formula	space group	system	method	remark	calculated band gap [eV]
Pb3Sc4O9	R-3	on the lattice of Ba3Sc4O9	r²SCAN+rVV10	-	2.7
CsRbCd2P2	P4mm	-	HSE06	-	1.2
Na2MoO2Te2	C2/c	-	HISS	-	1.9
tetragonal barium metaplumbate	I4/mcm	biaxial ε∥ = +2%, (100) plane	PBE0	doubtful	1.1
ordered Zn0.5Hg0.5Se	P3m1	lattice parameters set to CdHgSe2 values	PBEsol+D3(BJ)	-	0.0
AuPS2	Pm	biaxial ε∥ = -1%, (100) plane	r²SCAN+D3(BJ)	-	0.9
CuInGeS4	I-4	biaxial ε∥ = +1%, (100) plane	mBJ	-	1.7
Cs2Rb2AuI2Br	Cmmm	-	HSE06	-	3.8
Ga2SiS	I-42d	under uniaxial strain of +2% in the [100] direction, other dimensions fixed	DD-RSH-CAM	doubtful: the step to a band edge, which was taken from another method's bands, may not hold here	2.1
Mg2BeHgZn2S6	C2	-	optPBE-vdW	-	1.9
InAl2N3	Imm2	biaxial ε∥ = -0.5%, (010) plane	HSE06	-	2.9
Sc3In2GaN6	P3m1	-	GW (G₀W₀@HSE06)	-	2.5
HgAuBi2As2	Pm	-	r2SCAN	-	0.0
V2Al3	C2/m	uniaxial [001] strain of -2%	HSE06	-	0.0
dititanium oxide (Ti2O)	Cmcm	-	HISS	-	0.0
PtAgCu	I4mm	-	HISS+SOC	-	0.0